DFT results

We ran DFT (PBEsol) on Y$_{2}$InP (R$\bar{3}$m, No. 166) and found that its DOS within ~0.2 eV of E$_{F}$ is 0.512 states/eV per atom, its avg. Fermi velocity v$_{F}$ is 4.595 10⁵ m/s, its G$_{Hill}$ is 30.48 GPa, its aggregate Young's modulus Y (VRH) is 78.92 GPa, its c$_{11}$ is 115.6 GPa and its c$_{12}$ is 34.77 GPa.